Within r2SCAN meta-GGA, interstitial nitrogen in an m-HfO₂(001) stack contacted on both sides by TiN(111) electrodes (1.4 Å from the terminating plane of the electrode at interface 1, density per area 6.3×10¹³ cm⁻²) (remark: one site in one model) is found to have a number of Bader electrons that the electrode gains from the defect of -0.76, a length of the N atom's shortest bond, to Ti of 2.11 Å and a Bader charge of the N atom of -1.85 e.